Formula, Space group, System, Method, Strain energy [meV/atom], ⟨σ∥⟩ (tension positive) [GPa]
tetragonal Fe6PtCo, "P4/mmm, No. 123", +3% biaxial strain in the (110) plane, MACE-MPA-0 (machine-learned potential), 15.30, 6.649
orthorhombic Ni3Cu3Sn2, "Amm2, No. 38", +1.2% biaxial strain in the (001) plane, MACE-MPA-0 (machine-learned potential), 2.271, 2.181